DFT results

[rev-vdW-DF2] dissociation of Al(N(CH3)2)F* into AlF* and N(CH3)2* on Al/Ru-terminated RuAl(110): Al–N distance in the transition state, breaking bond = 2.25 Å, rigid-slab imaginary frequency at the first-order saddle point, given as a positive number = 105 cm^-1, q_Bader(ads) at the TS = 0.35 e, ZPE correction to the forward barrier = -0.05 eV